Computed values

Calculations on Ba2Pb intermetallic (Pnma) with r2SCAN yield a principal EFG component V_zz at the Pb site of 3.07 ×10²¹ V/m² and a η of the EFG at Pb of 0.86.
With r²SCAN+rVV10, we obtain for Rb2MnAlSe4 (Fddd) a principal EFG component V_zz at the Se site of -13.3 ×10²¹ V/m² and a η of the EFG at Se of 0.64.
Calculations on ScMg2Bi (P4/mmm) with r2SCAN yield a principal EFG component V_zz at the Sc site of -1.37 ×10²¹ V/m², a η of the EFG at Sc of 0.00, a magnitude of the Sc quadrupole coupling constant of 7.26 MHz, a highest nuclear quadrupole resonance frequency of scandium of 1.56 MHz, a principal EFG component V_zz at the Mg site of -1.49 ×10²¹ V/m² and a η of the EFG at Mg of 0.34.
Calculations on AgSn2TeSe2 (Cmc21) with r²SCAN+rVV10 yield a principal EFG component V_zz at the Ag site of 8.15 ×10²¹ V/m², a η of the EFG at Ag of 0.02, a principal EFG component V_zz at the Sn site of -5.45 ×10²¹ V/m², a η of the EFG at Sn of 0.43, a principal EFG component V_zz at the Te site of -21.4 ×10²¹ V/m² and a η of the EFG at Te of 0.98.
With r²SCAN+rVV10, we obtain for sodium bismuth indium telluride (Na2BiInTe4) (P2/m) a principal EFG component V_zz at the Bi site of 3.72 ×10²¹ V/m², a η of the EFG at Bi of 0.01, a magnitude of the Bi quadrupole coupling constant of 38.0 MHz, a highest nuclear quadrupole resonance frequency of bismuth of 6.33 MHz, a principal EFG component V_zz at the In site of -0.63 ×10²¹ V/m² and a η of the EFG at In of 0.49.
With r2SCAN, we obtain for Ti5Si3B (P63/mcm) a principal EFG component V_zz at the Si site of -3.51 ×10²¹ V/m², a η of the EFG at Si of 0.85, a principal EFG component V_zz at the B site of 0.75 ×10²¹ V/m², a η of the EFG at B of 0.00, a magnitude of the B quadrupole coupling constant of 0.733 MHz and a highest nuclear quadrupole resonance frequency of boron of 0.366 MHz.
Calculations on AgAu6Sn2 intermetallic (C2/m) with r2SCAN yield a principal EFG component V_zz at the Ag site of 5.65 ×10²¹ V/m², a η of the EFG at Ag of 0.46, a principal EFG component V_zz at the Sn site of 13.3 ×10²¹ V/m² and a η of the EFG at Sn of 0.37.
Calculations on C10H8Cl2N2S2Sn (C2/c) with r²SCAN+rVV10 yield a principal EFG component V_zz at the S site of 17.9 ×10²¹ V/m², a η of the EFG at S of 0.72, a magnitude of the S quadrupole coupling constant of 30.0 MHz, a highest nuclear quadrupole resonance frequency of sulfur of 16.3 MHz, a principal EFG component V_zz at the Cl site of 17.5 ×10²¹ V/m² and a η of the EFG at Cl of 0.02.
Calculations on Al(C4O4)(OH)·3H2O (P-1) with r²SCAN+rVV10 yield a principal EFG component V_zz at the Al site of 0.68 ×10²¹ V/m², a η of the EFG at Al of 0.40, a magnitude of the Al quadrupole coupling constant of 2.42 MHz and a highest nuclear quadrupole resonance frequency of aluminum of 0.705 MHz.
Calculations on La4MgAl (C2/m) with r2SCAN yield a principal EFG component V_zz at the Mg site of -0.59 ×10²¹ V/m², a η of the EFG at Mg of 1, a magnitude of the Mg quadrupole coupling constant of 2.83 MHz, a highest nuclear quadrupole resonance frequency of magnesium of 0.748 MHz, a principal EFG component V_zz at the Al site of 0.44 ×10²¹ V/m² and a η of the EFG at Al of 0.30.
Calculations on BaZnSbF7 (P21/c) with r2SCAN yield a principal EFG component V_zz at the Ba site of -12.2 ×10²¹ V/m², a η of the EFG at Ba of 0.32, a magnitude of the Ba quadrupole coupling constant of 69.6 MHz, a highest nuclear quadrupole resonance frequency of barium of 35.4 MHz, a principal EFG component V_zz at the Zn site of -6.59 ×10²¹ V/m² and a η of the EFG at Zn of 0.27.
Calculations on Fe3NiPt4 intermetallic (Pmma) with r2SCAN yield a principal EFG component V_zz at the Ni site of -5.10 ×10²¹ V/m², a η of the EFG at Ni of 0.66, a magnitude of the Ni quadrupole coupling constant of 20.0 MHz and a highest nuclear quadrupole resonance frequency of nickel of 10.7 MHz.
Calculations on La3Pd2Cu intermetallic (P4/mmm) with r2SCAN yield a principal EFG component V_zz at the Pd site of -1.61 ×10²¹ V/m², a η of the EFG at Pd of 0.00, a magnitude of the Pd quadrupole coupling constant of 25.7 MHz, a highest nuclear quadrupole resonance frequency of palladium of 7.71 MHz, a principal EFG component V_zz at the Cu site of 1.52 ×10²¹ V/m² and a η of the EFG at Cu of 0.00.
Calculations on HfZr intermetallic (Pmma) with r2SCAN yield a principal EFG component V_zz at the Hf site of 9.26 ×10²¹ V/m², a η of the EFG at Hf of 0.16, a magnitude of the Hf quadrupole coupling constant of 755 MHz, a highest nuclear quadrupole resonance frequency of hafnium of 161 MHz, a principal EFG component V_zz at the Zr site of 4.74 ×10²¹ V/m² and a η of the EFG at Zr of 0.17.
With r2SCAN, we obtain for DyCuOSe (P4/nmm) a principal EFG component V_zz at the Cu site of -0.59 ×10²¹ V/m², a η of the EFG at Cu of 0.00, a magnitude of the Cu quadrupole coupling constant of 3.13 MHz, a highest nuclear quadrupole resonance frequency of copper of 1.56 MHz, a principal EFG component V_zz at the O site of 0.88 ×10²¹ V/m² and a η of the EFG at O of 0.00.
With r2SCAN, we obtain for Tl2AgInF6 (Fm-3m) a principal EFG component V_zz at the Tl site of 0.00 ×10²¹ V/m², a principal EFG component V_zz at the Ag site of 0.00 ×10²¹ V/m², a principal EFG component V_zz at the In site of 0.00 ×10²¹ V/m², a principal EFG component V_zz at the F site of 8.07 ×10²¹ V/m² and a η of the EFG at F of 0.00.
Calculations on C4H6MnO6 (P212121) with r²SCAN+U+rVV10 yield a principal EFG component V_zz at the Mn site of -2.01 ×10²¹ V/m², a η of the EFG at Mn of 0.80, a magnitude of the Mn quadrupole coupling constant of 16.0 MHz and a highest nuclear quadrupole resonance frequency of manganese of 4.38 MHz.
With r²SCAN+U+rVV10, we obtain for potassium lithium molybdenum chloride (KLiMoCl6) (Cc) a principal EFG component V_zz at the K site of -0.94 ×10²¹ V/m², a η of the EFG at K of 0.39, a magnitude of the K quadrupole coupling constant of 1.37 MHz, a highest nuclear quadrupole resonance frequency of potassium of 0.704 MHz, a principal EFG component V_zz at the Li site of 0.032 ×10²¹ V/m² and a η of the EFG at Li of 0.43.
With r²SCAN+rVV10, we obtain for cesium cobalt platinum selenide (Cs2Co2PtSe4) (Fmmm) a principal EFG component V_zz at the Cs site of -5.18 ×10²¹ V/m², a η of the EFG at Cs of 0.49, a magnitude of the Cs quadrupole coupling constant of 0.430 MHz, a highest nuclear quadrupole resonance frequency of cesium of 0.090 MHz, a principal EFG component V_zz at the Co site of 11.2 ×10²¹ V/m² and a η of the EFG at Co of 0.38.
Calculations on tungsten ruthenium phosphide (WRuP) (Pnma) with r2SCAN yield a principal EFG component V_zz at the P site of 2.73 ×10²¹ V/m² and a η of the EFG at P of 0.41.
Calculations on tantalum vanadium germanide (TaVGe) (P-62m) with r2SCAN yield a principal EFG component V_zz at the Ta site of 12.1 ×10²¹ V/m², a η of the EFG at Ta of 0.61, a magnitude of the Ta quadrupole coupling constant of 931 MHz, a highest nuclear quadrupole resonance frequency of tantalum of 192 MHz, a principal EFG component V_zz at the V site of 2.19 ×10²¹ V/m² and a η of the EFG at V of 0.37.
With r2SCAN, we obtain for Ti7Co6 intermetallic (R-3m) a principal EFG component V_zz at the Co site of -2.88 ×10²¹ V/m², a η of the EFG at Co of 0.57, a magnitude of the Co quadrupole coupling constant of 29.2 MHz and a highest nuclear quadrupole resonance frequency of cobalt of 6.04 MHz.
Calculations on V2MoRh intermetallic (P4/mmm) with r2SCAN yield a principal EFG component V_zz at the V site of 1.57 ×10²¹ V/m², a η of the EFG at V of 0.64, a magnitude of the V quadrupole coupling constant of 1.98 MHz, a highest nuclear quadrupole resonance frequency of vanadium of 0.406 MHz, a principal EFG component V_zz at the Mo site of -7.94 ×10²¹ V/m² and a η of the EFG at Mo of 0.00.
Calculations on Mg8B5N10I (Imma) with r2SCAN yield a principal EFG component V_zz at the I site of 21.8 ×10²¹ V/m², a η of the EFG at I of 0.35, a magnitude of the I quadrupole coupling constant of 363 MHz and a highest nuclear quadrupole resonance frequency of iodine of 106 MHz.